When orthorhombic FeCoPtNi [Pmmm] (+2% strain along [010], no Poisson relaxation) is calculated with LDA, the density of states within about 0.2 eV of the Fermi level is 0.754 states/eV per atom, the spin polarisation near the Fermi level is -37.70 %, the largest spin moment on one atom is 2.842 μB, the energy relative to the unstrained cell is 4.548 meV/atom and the uniaxial stress, positive in tension is 6.369 GPa. When Heusler Ni2MnSn [Fm-3m] ((111) plane strained biaxially by -1.5%) is calculated with PBE, the density of states within about 0.2 eV of the Fermi level is 0.620 states/eV per atom, the mean Fermi velocity is 4.620 10⁵ m/s, the spin polarisation near the Fermi level is -28.68 % and the largest spin moment on one atom is 3.811 μB. When hexagonal Ti4InAlP2 [P-6m2] is calculated with PBE, the density of states within about 0.2 eV of the Fermi level is 0.452 states/eV per atom. We ran PBEsol on tetragonal Cr6RuPdN2 [P4/mmm] and found that its density of states within about 0.2 eV of the Fermi level is 1.091 states/eV per atom, its spin polarisation near the Fermi level is 15.82 % and its largest spin moment on one atom is 1.859 μB. We ran PBE+D3(BJ) on Al4Se3Te3 [P2/m] (-1.5% biaxial strain in the (001) plane) and found that its density of states within about 0.2 eV of the Fermi level is 0.182 states/eV per atom, its energy relative to the unstrained cell is 3.628 meV/atom and its mean in-plane stress, positive in tension is -1.714 GPa. We ran PBE on rhombohedral ZrTiN2 [R-3m] and found that its density of states within about 0.2 eV of the Fermi level is 0.381 states/eV per atom. We ran PBEsol on hexagonal HfZrN2 [P-6m2] and found that its density of states within about 0.2 eV of the Fermi level is 0.259 states/eV per atom and its mean Fermi velocity is 4.816 10⁵ m/s. We ran LDA on tetragonal La2RuAlO6 [I4/m] ((001) plane strained biaxially by +1%) and found that its density of states within about 0.2 eV of the Fermi level is 0.463 states/eV per atom, its spin polarisation near the Fermi level is -66.80 % and its largest spin moment on one atom is 0.677 μB. When tetragonal BiBa2NbO6 [P4/mmm] is calculated with WC, the density of states within about 0.2 eV of the Fermi level is 0.120 states/eV per atom. When cubic ScHg3C [Pm-3m] is calculated with PBE, the density of states within about 0.2 eV of the Fermi level is 0.591 states/eV per atom. When Ta5Al2C3 [R-3m] (at 8 GPa) is calculated with AM05, the density of states within about 0.2 eV of the Fermi level is 0.180 states/eV per atom. We ran r2SCAN+rVV10 on tetragonal InBi [P4/nmm] (remark: doubtful) and found that its density of states within about 0.2 eV of the Fermi level is 0.223 states/eV per atom.